{"compound": "BaHI", "space_group": "P4/nmm", "system": "gap: HSE06, wavelength: 589, thickness: 500", "method": "r²SCAN with independent particles and HSE06's gap, at long wavelengths", "zero-frequency IPA refractive index n(0)": 2.03, "IPA birefringence Δn(0) in the static limit": 0.006}
{"compound": "Ag15 Ga16 S8 Se24 Tl1", "space_group": "No. 1", "system": "gap: HSE06, wavelength: 589, thickness: 500", "method": "r²SCAN with independent particles and HSE06's gap, at long wavelengths", "zero-frequency IPA refractive index n(0)": 2.64, "IPA birefringence Δn(0) in the static limit": 0.076}